Calculated properties

Within hybrid DFT (HSE06), trigonal Mg₈Ta₃NbO₁₈ (space group No. 143) is found to have an E_mix (ref. Mg₄Ta₂O₉ and Mg₄Nb₂O₉, both P3̄c1) of -0.153 meV atom⁻¹.